Computed values

polar o-HfO₂ (110) (bulk Pmn2_1, free-standing slab, 4 cation layers), indices in the a, b, c = 3.4, 5.1, 3.8 Å setting, adsorbate-free by r2SCAN+rVV10 (remark: not checked against measurements) -> polar displacement in the film's middle as a share of the bulk's (along the bulk's direction) 102 %, polar displacement of the cations relative to the anions in the film's middle (in-plane magnitude) 0.322 Å, polar displacement of the cations relative to the anions in the film's middle (out-of-plane magnitude) 0.000 Å
isolated slab with 4 metal-atom layers built from bulk ferroelectric Pca21 Hf₀.₅Zr₀.₅O₂ in the (101) orientation, c-axis polarization, alternating hafnium and zirconium planes, uptake of 1 OH⁻ per 37 Å² on the positive face and as many H⁺ on the negative face by r2SCAN+rVV10 (remark: not checked against measurements) -> polar displacement in the film's middle as a share of the bulk's (along the bulk's direction) 117 %, polar displacement of the cations relative to the anions in the film's middle (in-plane magnitude) 0.243 Å, polar displacement of the cations relative to the anions in the film's middle (toward the positive face) 0.237 Å